r²SCAN run on Er4 Ga12 Pd1 (space group Im-3m) (remark: metallic, and in good metals electrons carry most of the heat) finished: bulk-to-shear modulus ratio = 1.49, vl = 4.43 km/s, S-wave velocity VS = 2.63 km/s, average speed of sound = 2.91 km/s, θD = 330 K, glass limit of κ_lat = 0.78 W/(m·K)